Simulation summary

Formula & Case & Theory & Remark & Result \\
\hline
C at the asymmetric 22° grain boundary (10 -9 -1 7)/(5 -11 6 7) in hcp Ru & lowest arrangement found, 3.37 solute atoms per nm² & LAK + Landauer transport & the same calculation in r2SCAN missed its lab check on pure metals' clean boundaries & increase in resistance-area product over the clean boundary -0.013 fΩ m²; AR 0.651 fΩ m²; electron reflection coefficient R (mean), (10 -9 -1 7) side incidence 50.3 %; electron reflection coefficient R (mean), (5 -11 6 7) side incidence 51.5 %; Landauer conductance per unit cross-sectional area 0.7817 ×10¹⁵ S/m² \\
Cl at the (221)[1-10] Σ9 STGB of fcc Cu & substituting for Cu, 2.61 solute atoms per nm² & r²SCAN + Landauer transport & this method missed its lab check on pure metals' clean boundaries & increase in resistance-area product over the clean boundary 0.377 fΩ m²; AR 0.625 fΩ m²; electron reflection coefficient R (mean) 41.6 %; Landauer conductance per unit cross-sectional area 0.6655 ×10¹⁵ S/m² \\
Al in place of Ti at the (113) twin boundary in C54-phase TiSi2 & 2.79 solute atoms per nm², with a the shortest axis and c the longest & LAK + Landauer transport & the same calculation in r2SCAN missed its lab check on pure metals' clean boundaries; may not be converged & increase in resistance-area product over the clean boundary 0.38 fΩ m²; AR 2.04 fΩ m²; electron reflection coefficient R (mean) 55.2 %; Landauer conductance per unit cross-sectional area 0.2708 ×10¹⁵ S/m² \\
Si at the grain boundary of a Σ3 (110) twist bicrystal of bcc Mo & substituting for Mo, 2.37 solute atoms per nm² & PBEsol + Landauer transport & the same calculation in r2SCAN missed its lab check on pure metals' clean boundaries; may not be converged & increase in resistance-area product over the clean boundary 0.167 fΩ m²; AR 0.908 fΩ m²; electron reflection coefficient R (mean) 52.1 %; Landauer conductance per unit cross-sectional area 0.5736 ×10¹⁵ S/m² \\
Si-decorated Σ9 [1-10] (221) symmetrical tilt GB in CsCl-type RuAl (Si on Ru sites) & 1.25 solute atoms per nm² & r²SCAN + Landauer transport & this method missed its lab check on pure metals' clean boundaries; may not be converged & increase in resistance-area product over the clean boundary 0.27 fΩ m²; AR 1.12 fΩ m²; electron reflection coefficient R (mean) 60.7 %; Landauer conductance per unit cross-sectional area 0.5416 ×10¹⁵ S/m² \\
Ta solutes at the symmetric Σ11 (113)[1-10] tilt boundary in fcc Ir & substituting for Ir, 1.17 solute atoms per nm² & PBEsol with spin–orbit coupling + Landauer transport & the same calculation in r2SCAN missed its lab check on pure metals' clean boundaries; may not be converged & increase in resistance-area product over the clean boundary 0.069 fΩ m²; AR 0.397 fΩ m²; electron reflection coefficient R (mean) 43.5 %; Landauer conductance per unit cross-sectional area 1.096 ×10¹⁵ S/m² \\
Al at the (221)[1-10] Σ9 STGB of fcc Rh & substituting for Rh, 2.31 solute atoms per nm² & LAK + Landauer transport & the same calculation in r2SCAN missed its lab check on pure metals' clean boundaries; may not be converged & increase in resistance-area product over the clean boundary 0.121 fΩ m²; AR 0.517 fΩ m²; electron reflection coefficient R (mean) 54.1 %; Landauer conductance per unit cross-sectional area 1.045 ×10¹⁵ S/m² \\
interstitial nitrogen impurity at the [010]-axis (101) symmetric tilt boundary in θ-CuAl2 & 1.08 solute atoms per nm² & PBEsol + Landauer transport & the same calculation in r2SCAN missed its lab check on pure metals' clean boundaries; a lower structure of the clean boundary exists; may not be converged & increase in resistance-area product over the clean boundary 0.034 fΩ m²; AR 0.672 fΩ m²; electron reflection coefficient R (mean) 40.5 %; Landauer conductance per unit cross-sectional area 0.6022 ×10¹⁵ S/m² \\
NiAl (CsCl structure) Σ3 (112)[1-10] STGB containing Ti substituted for Ni & 2.49 solute atoms per nm² & PBEsol + Landauer transport & the same calculation in r2SCAN missed its lab check on pure metals' clean boundaries; may not be converged & increase in resistance-area product over the clean boundary 0.385 fΩ m²; AR 0.666 fΩ m²; electron reflection coefficient R (mean) 41.2 %; Landauer conductance per unit cross-sectional area 0.6181 ×10¹⁵ S/m² \\
W substituting for Si at the Σ11 (113)[1-10] symmetric tilt grain boundary in fluorite CoSi2 & 1.07 solute atoms per nm² & LAK + Landauer transport & the same calculation in r2SCAN missed its lab check on pure metals' clean boundaries; may not be converged & increase in resistance-area product over the clean boundary 0.77 fΩ m²; AR 2.84 fΩ m²; electron reflection coefficient R (mean) 69.2 %; Landauer conductance per unit cross-sectional area 0.2442 ×10¹⁵ S/m² \\
interstitial H solute at the (110) twin interface in NiSi with the MnP structure & 1.47 solute atoms per nm² & r²SCAN + Landauer transport & this method missed its lab check on pure metals' clean boundaries & increase in resistance-area product over the clean boundary 0.010 fΩ m²; AR 1.18 fΩ m²; electron reflection coefficient R (mean) 41.6 %; Landauer conductance per unit cross-sectional area 0.3536 ×10¹⁵ S/m² \\
O at the Σ3 (111)[1-10] STGB of W (bcc) & interstitial, 1.44 solute atoms per nm² & LAK + Landauer transport & the same calculation in r2SCAN missed its lab check on pure metals' clean boundaries; may not be converged & increase in resistance-area product over the clean boundary -0.12 fΩ m²; AR 1.56 fΩ m²; electron reflection coefficient R (mean) 53.4 %; Landauer conductance per unit cross-sectional area 0.3432 ×10¹⁵ S/m² \\